According to r²SCAN, the Hg$_2$MgSe$_3$ (100) surface [Imm2] (film thickness 6.5 Å) has a calculated smallest direct gap of 1.602 eV. According to r²SCAN, NbCoSr$_2$O$_6$ [Fm-3m] has a lattice constant a of 7.770 Å. At the rVV10 level, neutral antisite S on the Mo sublattice in Mo$_2$WS$_6$ [Cm] (36 atoms per supercell) shows a calculated widest gap near the Fermi level of 0.328 eV and a calculated gap between filled and empty levels of 0.328 eV. According to HSE, CdPtSi [Pnma] has a calculated band gap of 0.00 eV. According to GGA-PBEsol, the (10-10) surface of Mg3Sc3Pd2Au [P-62m] (18.7 Å film) has a surface energy of 1.26 J/m2. At the GGA-PBEsol level, the ErRbO$_2$ (11-20) surface [R-3m] (film thickness 3.4 Å) shows an ionization energy of 3.09 eV. At the GGA-PBEsol level, NbW2Mo4 [I4mm] shows a lowest optical phonon at the zone centre (negative if imaginary) of 85.24 cm⁻¹. At the GGA-PBEsol level, the AlCuFeTi (110) surface [F-43m] (film thickness 8.3 Å) (remark: doubtful) shows a work function of 4.43 eV. At the MACE-MPA-0 (machine-learned potential) level, NiMgSi [Pnma] shows a lowest optical phonon at the zone centre (negative if imaginary) of 104.0 cm⁻¹. At the r²SCAN level, PdIr$_2$W [P-6m2] (+0.75% biaxial strain in the (0001) plane) shows a density of states within about 0.4 eV of the Fermi level of 0.695 states/eV per atom. At the MACE-MPA-0 (machine-learned potential) level, GaIrBaO$_6$ [P312] (remark: without LO-TO splitting) shows a highest zone-center phonon frequency of 659 cm-1. According to HSE, Sn$_3$Sr$_2$O$_8$ [C2/m] has a calculated smallest direct gap of 4.531 eV. At the PET-OMat-S (machine-learned potential) level, the Zn$_5$NiSc$_6$ (010) surface [Cmmm] (film thickness 20.8 Å) shows a surface energy of 1.20 J/m2. According to PET-OMat-S (machine-learned potential), neutral antisite Fe on the Mg sublattice in FeRuMgP$_2$ [I-4m2] (pure-element reservoirs, 25-atom supercell) has a formation energy of 1.99 eV. According to HSE, V6GeSb [Pm-3] has a density of states within about 0.4 eV of the Fermi level of 0.660 states/eV per atom. According to MACE-MPA-0 (machine-learned potential), the TlAuS$_2$ (100) surface [P4/mbm] (film thickness 11.1 Å) has a surface energy of 0.09 J/m2.